Simulation summary

HSE06 ΔSCF on r2SCAN+rVV10 geometries gives a Hf atom (in Cl2Hf; bonded to 2 Cl, and to 3 O of the surface) of the adsorbed product of the step HfCl3* → HfCl2* + Cl* (earlier: HfCl4 dissociates at its bond to Cl) on bare monoclinic HfO2(-111) (coverage 0.76 per nm²) (remark: not checked against measurements; the product may have lower forms; less sure for a transition metal in a compound) a ΔEB(Hf 4f7/2) relative to Hf bound to 4 Cl in HfCl₄(g) of -2.59 eV.